First-principles data

Mg diffusion along the Al Σ5(001) twist GB (fcc) | GGA-PBEsol (remark: the same calculation in r2SCAN missed its lab check) | migration barrier of the pair of substitutional Mg and a vacancy on Al sites (along [310]): 0.49 eV | migration barrier of the pair of substitutional Mg and a vacancy on Al sites (along [-130]): 0.54 eV | migration barrier of the Mg interstitial or interstitialcy (along [310]): 0.67 eV | migration barrier of the Mg interstitial or interstitialcy (along [-130]): 0.67 eV